Simulation summary

When trigonal WMoSTe3 (P3m1) (uniaxial [1-100] strain of +2.4%) is calculated with B3PW91 (remark: doubtful: the step to a band edge, which was taken from another method's bands, may not hold here), the calculated energy gap is 0.86 eV.

We ran WC on rhombohedral RbLuSe2 (R-3m) and found that its calculated energy gap is 1.90 eV.

When trigonal Na3AsP2H18 (P-3m1) is calculated with PBEsol+D3, the calculated energy gap is 0.00 eV.

When monoclinic PbZnO2 (P21/m) is calculated with hybrid DFT (HSE06), the calculated energy gap is 2.72 eV.